{"compound": "WO(C2H4)Cl3 adsorbed on the W(110) surface", "method": "rev-vdW-DF2", "remark": "a bond is so stretched that an adsorbate may be little more than its pieces; some starts fell apart, so it may be short-lived", "minimum W-W bond length between adsorbate and surface [Å]": 2.52, "minimum adsorbate–surface C–W distance [Å]": 2.28, "minimum adsorbate–surface H–W distance [Å]": 2.05, "minimum adsorbate–surface Cl–W distance [Å]": 2.46, "minimum adsorbate–surface O–W distance [Å]": 2.07, "internal W-C bond length of the adsorbate [Å]": 2.21}